TASK predicts that O vacancy in the vicinity of the a-Al2O3/a-ZrO2 interface (3.1 Å into the amorphous Al2O3 from interface 2, at a site bonded to 3 Al) (remark: one site in one model; the defect moves or rebonds away from this site; not converged with the cell's size; a lower structure may be missing; the same calculation in HSE06 missed its lab check) has a trap energy ET − EV for the +2/0 transition, with respect to the a-ZrO2 valence band of 4.06 eV.
HISS gives O vacancy in the vicinity of the a-SiO2/a-ZrO2 interface (2.7 Å into the amorphous ZrO2 from interface 1, at a site bonded to 3 Zr) (remark: one site in one model; the glass itself may hold the carrier; includes a wider rearrangement of the stack; not converged with the cell's size; the same calculation in HSE06 missed its lab check) a trap energy ET − EV for the +1/0 transition, with respect to the a-ZrO2 valence band of 5.43 eV.